Computed values

When the gas-phase reaction HfCpCl3 + Si(OCH3)(OSiH3)3 → Hf(CH3O)Cl3 + Si(OSiH3)3(cyclo[CHCHCHCHCH]) (second reactant: a molecular model of a methoxy group; surface modeled: silica) is calculated with PW6B95-D3(BJ)//ωB97X-D3(BJ) (remark: not checked against measurements), the reaction enthalpy at 298 K is 103.9 kJ/mol.